Calculated properties

tetragonal SnCo₂Mn₄Si (P-4m2, No. 115) | DFT (PBEsol) (remark: doubtful) | D(E) averaged from about 0.2 eV below to about 0.2 eV above E_F 0.786 states/eV per atom | spin polarization around the Fermi energy 77.26 % | highest spin magnetic moment among all atomic sites 2.986 μB